First-principles data

CF<sub>2</sub>CCHCCF adsorbed on θ-CuAl<sub>2</sub>(001) with Al termination
functional: optB88-vdW//rev-vdW-DF2
remark: the same calculation in rev-vdW-DF2 missed its lab check on binding energies
adsorption free energy in the harmonic approximation at 200 °C and 10 Pa: -3.14 eV
adsorption free energy in the harmonic approximation at 300 °C and 10 Pa: -2.81 eV
adsorption free energy in the harmonic approximation at 400 °C and 10 Pa: -2.49 eV

gaseous InBrI, name: bromoiodoindium
functional: ωB97X-D3(BJ)
harmonic vibrational wavenumber (mode 1 of 3, in increasing order): 53 cm-1
harmonic vibrational wavenumber (mode 2 of 3, in increasing order): 198 cm-1
harmonic vibrational wavenumber (mode 3 of 3, in increasing order): 260 cm-1

(Zn, Ta)-codoped w-AlN with Zn on 4.17% and Ta on 2.08% of cation sites, stress-free, one quasi-random Al45Zn2TaN48 cell
functional: r²SCAN+rVV10
ε<sub>⊥</sub>^S (static, E ⊥ c): 8.08
static dielectric constant along c at fixed strain: 9.68

porous OSG (SiCOH) with CH3/Si = 2/3 (Si<sub>27</sub>C<sub>18</sub>O<sub>45</sub>H<sub>54</sub> cell), reaction Si-O + HF → Si-F + H-O of one molecule with one Si-O bond, at one 1.63 Å bond picked as typical, with the attacked Si bonded to 3 O and 1 C, and the leaving O to 2 Si at an angle of 133° to the bond
functional: r²SCAN+rVV10
remark: this method missed its lab check on reaction energies; the glass is a bond-switching model
change in Gibbs free energy on reaction at 1 bar per gaseous species and 25 °C: 0.13 eV
change in Gibbs free energy on reaction at 1 bar per gaseous species and 400 °C: 0.69 eV
change in Gibbs free energy on reaction at 1 bar per gaseous species and 900 °C: 1.40 eV

(101) face of α-cristobalite (SiO<sub>2</sub>) bearing 4.9 NH<sub>2</sub> groups per square nanometer, HfCl4 adsorbed, 1.63 nm² cell
functional: transition-state theory on HSE06-D3(BJ)//r²SCAN+rVV10
remark: not checked against measurements; the slab has a lower form; the surface is metastable, as it has a lower form
k<sub>B</sub> T² d ln k<sub>des</sub>/dT for molecular desorption at 250 °C: 1.69 eV
log10 k<sub>des</sub> (k<sub>des</sub> in s⁻¹) for desorption of the intact molecule at 150 °C: -2.6
log10 k<sub>des</sub> (k<sub>des</sub> in s⁻¹) for desorption of the intact molecule at 250 °C: 1.3
log10 k<sub>des</sub> (k<sub>des</sub> in s⁻¹) for desorption of the intact molecule at 350 °C: 3.9
log10 k<sub>des</sub> (k<sub>des</sub> in s⁻¹) for desorption of the intact molecule at 450 °C: 5.7

amorphous Ga-Zn mixed oxide with a molar Ga-to-Zn ratio of 1:2, Zn atom (bonded to 4 O at 1.94 to 2.00 Å), defect-free, quenched sample 2
functional: r²SCAN with semicore states
remark: such values missed their lab check; a learned potential made the glass
⁶⁷Zn quadrupole coupling constant (C_Q): 13.2 MHz

hydroxylated m-HfO<sub>2</sub>(-111) surface (OH coverage: 2.3 nm⁻² terminal, 2.3 nm⁻² bridging), band of the bend of OH bonded to two Hf (the 2nd highest in wavenumber of 4 such; one mode per cell) at the reacting site after the step O-H* + Hf(OMe)4 → O-Hf(OMe)3* + MeOH, 1.3 nm² cell
functional: r²SCAN+rVV10
remark: not checked against measurements; the product may have lower forms
surface-normal component of the infrared intensity per cell: 0.6 km/mol

surface reaction cyclo[C(CH<sub>2</sub>CH<sub>3</sub>)CH<sub>2</sub>CH<sub>2</sub>CH<sub>2</sub>CH<sub>2</sub>CH](ads) → cyclo[C(CH<sub>2</sub>CH<sub>3</sub>)CH<sub>2</sub>CH<sub>2</sub>CH<sub>2</sub>CHCH](ads) + H(ads) on Ru(10-15)
functional: optB88-vdW//rev-vdW-DF2
remark: not checked against measurements
energy change of the surface reaction, each species adsorbed on its own: -0.67 eV

gallium arsenide (GaAs) (space group P6<sub>3</sub>mc), γ-line for a rigid shift of 1/3[-1-123] on the (11-22) plane, between atomic planes 1.28 Å apart
functional: LDA on r²SCAN geometries
remark: not checked against measurements
γ<sub>us</sub> (normal and lateral relaxation): 1698 mJ/m²

pristine RuAl (110) facet, surface Ru atom (bonded to 6 Al and 4 Ru, and to Si and Br of the adsorbate; 0.2 Å above the adsorbate-free surface's top heavy atom) beside reacted SiBr4 (split into BrSi (on Ru), 2 × Br (on Al and Ru) and Br (on Ru)), coverage 1.00 per nm²
functional: r²SCAN ΔSCF on r²SCAN+rVV10 geometries
remark: its lab check passed, but had no case like this; other products may be lower
ΔBE(Ru 3d5/2) vs. the substrate peak: 0.41 eV
initial-state contribution to the substrate-referenced ruthenium 3d5/2 binding-energy shift: 0.38 eV
Ru 3d5/2 final-state shift vs. the substrate line: 0.03 eV

tBuNH2 adsorbed on bare α-Al2O3(0001), coverage 0.73 per nm², intact
functional: r²SCAN+rVV10
adsorption energy E<sub>ads</sub> (negative = exothermic): -2.23 eV

O-vacancy defect near the interface of an amorphous Al<sub>2</sub>O<sub>3</sub> film on amorphous InGaZn<sub>4</sub>O<sub>7</sub>, 0.4 Å into the amorphous Al2O3 from interface 2, at a site bonded to 2 Al + 1 In
functional: r2SCAN
remark: one site in one model; shallow levels aren't counted; a nearby site is lower; a lower state of another sort isn't counted; includes a wider rearrangement of the stack; a lower structure may be missing
charge state stable throughout the band gap of amorphous InGaZn<sub>4</sub>O<sub>7</sub>: 2 e

one added water molecule (whole or as two hydroxyls) in amorphous In-Ga oxide (In:Ga = 1:2), Fermi level at the conduction band minimum, against water vapour
functional: r2SCAN
remark: a learned potential made the glass; not checked against measurements, and a related check on crystals missed; without dispersion
standard deviation over sites beside voids of the formation energy (charge 0, as two hydroxyls): 0.47 eV
standard deviation over sites beside voids of the formation energy (charge 0, as a whole molecule): 0.33 eV

GeH(SiH<sub>3</sub>)<sub>2</sub>-H + OH⁻ (aqueous Ge-H cleavage, SiGe cluster model), 3 further explicit waters, etchant at 1 mol/L, direct path with no adduct
functional: ωB97M-V/SMD//B3LYP-D4
remark: this method missed its lab check
free energy of the pre-reaction complex with respect to the isolated reactants at 25 °C: 33.9 kJ/mol
Gibbs free energy of activation for Ge–O bond formation, Ge–H bond cleavage and H transfer at 25 °C relative to the separated reactants: 125.5 kJ/mol
product-complex free energy at 25 °C, referenced to the free reactants: 24.5 kJ/mol

selenium-doped InAs (F-43m) with a dopant concentration of 2.8×10²⁰ atoms/cm³ (1.56% of the arsenic replaced), periodic array of neutral dopants, at the undoped r2SCAN+rVV10 lattice, no spin-orbit coupling
functional: r2SCAN
remark: not checked against measurements
shift of the valence band maximum on doping, referenced to the host atomic cores: -0.030 eV
spectral weight P<sub>Km</sub>(k) of the valence band edge state: 98 %
atom-projected weight of Se at the valence band edge E<sub>V</sub>: 0.6 %
doping-induced conduction band edge shift (aligned at the host cores): -0.040 eV
retained spectral weight at the conduction band minimum (CBM): 99 %
Se character of the CBM: 0.6 %

interstitial C defect in the near-interface region of a SiO<sub>2</sub>/4H-SiC(1-100) stack, 0.9 Å into the 4H-SiC from interface 1, bonded to 3 C at charge +2, bonded to 3 C + 1 Si at charge -4
functional: HSE06
remark: one site in one model; the defect moves or rebonds away from this site; this method missed its lab check
Fermi contact term of the C-13 hyperfine interaction on the highest-spin-density atom, charge state -3: 65.9 MHz

CH<sub>3</sub> adsorbate on a distorted, bare cubic TaN(100) slab, coverage 0.65 per nm², intact
functional: r²SCAN+rVV10
remark: the thin slab distorts; the surface is metastable, as it has a lower form
closest bonding distance of adsorbate C to surface Ta: 2.20 Å
largest change in d(C–H) from the free to the adsorbed molecule: 0.020 Å

rutile TiO<sub>2</sub>, (101) film strained 25% of the way to the lattice of MoO2, space group P21/c, the ideal rutile cell's axes, single domain at 0 K and fixed strain
functional: LDA
remark: the same calculation in r2SCAN+rVV10 missed its lab check; undoped rutile TiO2 comes out much too soft
mean static relative permittivity: 411
out-of-plane static κ: 401
static dielectric tensor component ε<sub>aa</sub>: 282
b-axis static dielectric constant: 342
static dielectric constant along c: 610

formerly bare AlN(10-10) after exchanging 2.2 N per nm² for Cl at 3 Cl per N, 0.93 nm² cell
functional: r²SCAN+rVV10
broken backbonds per supercell: 0.0

TaNi<sub>3</sub> (space group Pmmn), r2SCAN structure, axes a < c < b
functional: HSE06
ρ₀λ product along a (constant mean free path approximation): 12.2 ×10⁻¹⁶ Ω m²
(ρ₀λ)_b, constant mean free path: 9.98 ×10⁻¹⁶ Ω m²
(ρ₀λ)_c, constant mean free path: 26.8 ×10⁻¹⁶ Ω m²
ρ×λ figure of merit (constant mean free path, from the isotropic average of the conductivity tensor): 13.7 ×10⁻¹⁶ Ω m²

gas-phase dissociative ionization e⁻ + InMe3(NCMe) → InMe2(NCMe)⁺ + CH3 + 2 e⁻, NCMe: acetonitrile
functional: r²SCAN-D4//ωB97X-D3(BJ)
remark: not checked against measurements
thermochemical reaction threshold ΔE(0 K): 7.36 eV

gaseous MoCl5(NHMe2), name: pentachloro(dimethylamine)molybdenum
functional: ωB97X-D3(BJ)
Hirshfeld charge q(Mo): 0.65 e
Hirshfeld q<sub>min</sub>(Cl): -0.20 e
Hirshfeld charge of the most positive chlorine atom: -0.08 e
Hirshfeld charge on the dimethylamine ligand: 0.19 e
Hirshfeld N<sub>α</sub> − N<sub>β</sub> for the Mo atom: 0.81
minimum Cl atomic spin population (Hirshfeld): -0.01

gas-phase dissociative ionization e⁻ + SnCl4(NHMe2) → SnCl3(NHMe2) + Cl⁺ + 2 e⁻
functional: r²SCAN-D4//ωB97X-D3(BJ)
remark: not checked against measurements
thermochemical reaction threshold ΔE(0 K): 16.32 eV

electron-impact ion-pair formation of Ru⁺ and O⁻ from gas-phase RuO
functional: PBE0-D3(BJ)//ωB97X-D3(BJ)
remark: not checked against measurements; includes a large, rough spin-orbit shift; an atom's spin-orbit lowering may be too small
thermochemical reaction threshold ΔE(0 K): 10.62 eV

Si<sub>4</sub>O<sub>5</sub>N<sub>2</sub> with an amorphous structure, one Xe atom, at one cell's lowest site, centred 2.83 Å from the nearest atom of the undisturbed glass, closest contact Xe to O 3.00 Å
functional: rev-vdW-DF2 on r²SCAN+rVV10 geometries
remark: not checked against measurements; a learned potential made the glass
incorporation energy relative to the isolated gas species (negative if bound): 0.48 eV

intermediate complex on the reactant side of the transition state for the gas-phase insertion MoCl<sub>5</sub> + SiF<sub>2</sub> → Mo(SiClF<sub>2</sub>)Cl<sub>4</sub>, doublet
functional: ωB97X-D3(BJ)
ΔS with respect to the free reactants at 298 K and 1 bar: -166.7 J/(mol K)
bond length d_Mo–F of the additional bond between the two reacting species: 2.23 Å
Mo-F Mayer bond order (extra bond between the reactants): 0.26
q<sub>Hirshfeld</sub> (first reactant fragment): 0.11 e
net spin population on the first reactant fragment: 0.98

clean Rh(111), surface Rh atom (bonded to 9 Rh, and to Br of the adsorbate; level with the adsorbate-free surface's top heavy atom; one of 3 alike) beside adsorbed atomic Br, coverage 1.01 per nm²
functional: RPBE ΔSCF on r²SCAN+rVV10 geometries
E<sub>B</sub>(Rh 3d5/2) (E<sub>F</sub> = 0, calibrated to one experimental line): 306.87 eV
ΔBE(Rh 3d5/2) vs. the substrate peak: -0.35 eV

clean Co(0001), surface Co atom (bonded to H and 9 Co, and to P of the adsorbate; 0.1 Å above the adsorbate-free surface's top heavy atom; one of 2 alike) beside reacted PH3 (split into PH2 (on Co) and H (on Co)), coverage 1.19 per nm²
functional: PBEsol ΔSCF on r²SCAN+rVV10 geometries
remark: its lab check passed, but had no case like this; other products may be lower; about the mean of a spin-split line
ΔBE(Co 2p3/2) vs. the substrate peak: -0.05 eV

one adsorbed Al atom on an Mo(100) substrate
functional: PBEsol
remark: the same calculation in r2SCAN+rVV10 missed its lab check on metal adatoms
adsorption energy relative to the free atom (negative = bound): -5.109 eV

entrance-channel complex of the gas-phase ScCl<sub>3</sub> + SiHCl<sub>3</sub> → Sc(SiCl<sub>3</sub>)Cl<sub>2</sub> + HCl silylation, singlet
functional: PW6B95-D3(BJ)//ωB97X-D3(BJ)
remark: not checked against measurements
H<sub>rel</sub> (298 K, separated reactants as zero): -60.1 kJ/mol

cobalt disilicide (CoSi<sub>2</sub>) (space group Fm-3m), free-standing (110) nanofilm (thickness 0.75 nm), 4 atomic layers, with 5 Cl atoms/nm² adsorbed in an ordered layer on the top face
functional: PBEsol on rescaled r²SCAN geometries
electronic density of states D(E<sub>F</sub>) per atom of the conducting material: 0.583 states/(eV atom)

polar orthorhombic (Pca21) ZrO2 with Sc on 6.25% of the cation sites and compensating vacancies on 1.56% of the O sites, (001) film at +2% biaxial strain, one quasi-random Zr30Sc2O63 cell, uniform polarization reversal through the tetragonal structure
functional: r²SCAN+rVV10
remark: this method missed its lab check; the tetragonal structure is no minimum here, so the path may pass by others; real films switch at far lower fields
forward intrinsic coercive field (maximum-slope estimate from the switching path): 8.1 MV/cm
ideal coercive field from the steepest point of the switching energy profile, backward: 7.0 MV/cm